Simulation summary

Task: estimate the r2SCAN+rVV10 result for Mn2CrTi2N5 (Cm).
Answer: mean atomic volume 10.2 Å^3/atom

Task: estimate the r2SCAN+rVV10 result for VBrCl (P3m1, no. 156).
Answer: magnetic moment per atom 0.00 μB per atom

Q: What does DFT (PBEsol) give for LaNiReO6 (P21/m, no. 11)?
A: The largest atom-resolved magnetic moment is 1.45 Bohr magnetons, the magnetic polarization J is 0.00 T and the energy gain of the FM state over the most stable alternative spin configuration is -17 meV per magnetic atom.

Task: estimate the r2SCAN+rVV10 result for BiRhTe2 (P21/m, no. 11).
Answer: mass density 8.02 g/cm^3, decomposition energy ΔE_d (compound minus competing phases) 131 meV atom⁻¹, energy of cohesion 3.62 eV atom⁻¹ and density of states at the Fermi level 0.19 per eV per atom